DFT results

C (space group Fd-3m), interstitial Pt by G₀W₀@r2SCAN + r2SCAN relaxation energies (remark: a lower state may be missing; spin-orbit coupling matters here, and is left out; less sure for a partly filled d or f shell; a charge may not be stable; the host's gap may be too narrow; not converged with the cell's size; a doubtful quasiparticle; not checked against measurements) => E(1−/2−) - E_VBM 5.41 eV
interstitial H in amorphous InGaZnO4, 168-atom sample no. 4 by DD-PBE0 (remark: a learned potential made the glass; the activation energy is too high, to judge by measurements; the highest saddle's energy is only estimated) => long-range migration barrier from the lowest-energy site, charge state +1 1.53 eV
gaseous Mn(CO)2, name: dicarbonylmanganese by ωB97M-V//ωB97X-D3(BJ) (remark: a ground state's spin is unsure; spin-contaminated) => C-centred 2p character of the orbital holding the additional electron in the structurally relaxed anion 64 %, O-centred 2p character of the orbital holding the additional electron in the structurally relaxed anion 22 %, proportion of the added electron's orbital lying outside the occupied shells of the free atoms at the optimized anion geometry 14 %, root-mean-square radius of the excess electron's orbital at the optimized anion geometry 2.5 Å
intermediate species in the vapor-phase ligand exchange of AlF3 with BH3 producing AlHF2 and BH2F, on the singlet surface, new bonds made with the old ones still present by ωB97X-D3(BJ) => entropy relative to the separated reactants at 298 K and 1 bar -135.4 J/(mol K), Al···B separation in the additional bonding contact between the reactants 2.29 Å, Mayer bond order of the extra aluminum–boron bond connecting the two reactant fragments 0.21, sum of Hirshfeld charges on the atoms of the first reactant 0.05 e
clean Si(100)-p(2×2) with buckled dimers, reaction GeCl4 → GeCl3* + Cl*, at a gas pressure of 10 Pa, in a 1.18 nm² simulation cell by transition-state theory on HSE06-D3(BJ)//r2SCAN+rVV10 (remark: r2SCAN+rVV10 missed its lab check on sticking probabilities; a lower path may exist; a lower, reacted state exists) => E_a(from adsorbed state, 250 °C) in the Arrhenius rate law 0.12 eV, log10 k_fwd (k_fwd in s⁻¹, adsorbed reactant) at 250 °C 11.1, log10 of the rate constant of the reverse reaction in s⁻¹ at 250 °C -15.4, log10 of the reaction probability at 250 °C -0.1
wurtzite BeO (space group P63mc), defect pair of fluorine on the oxygen site and hydrogen at an interstitial site, charge 0, atom: O with 4 Be at 1.63 to 1.67 Å, 2.7 Å from the defect by r²SCAN => net Bader charge on O in the ground state -1.72 e, O Bader charge variation ΔQ with respect to the perfect lattice 0.00 e
(Mg, Si)-codoped w-Al0.75Sc0.25N with Mg on 8.33% and Si on 8.33% of cation sites, relaxed lattice parameters and positions (zero stress), one Al28Sc12Si4Mg4N48 SQS, no configurational averaging by GGA-PBEsol (remark: the same calculation in r2SCAN+rVV10 missed its lab check) => high-frequency dielectric constant perpendicular to the c axis 5.24, out-of-plane optical dielectric constant (parallel to c) 5.53
bare Ru(0001), N atom (bonded to 2 C and Si) of intact adsorbed SiH3(NiPr2), coverage 0.99 per nm² by r2SCAN ΔSCF on r2SCAN+rVV10 geometries (remark: not checked against measurements; at best metastable, as a reacted form is lower) => ΔE_B(N 1s) relative to N bound to 2 C and Si in gaseous SiH3(NiPr2), after adding the work function Φ of the adsorbate-free surface -0.36 eV, initial-state part of the N 1s shift (relative to N bonded to 2 C and Si in gaseous SiH3(NiPr2), after adding the adsorbate-free surface's work function) 1.67 eV, final-state (screening) part of the N 1s shift (relative to N bonded to 2 C and Si in gaseous SiH3(NiPr2), after adding the adsorbate-free surface's work function) -2.03 eV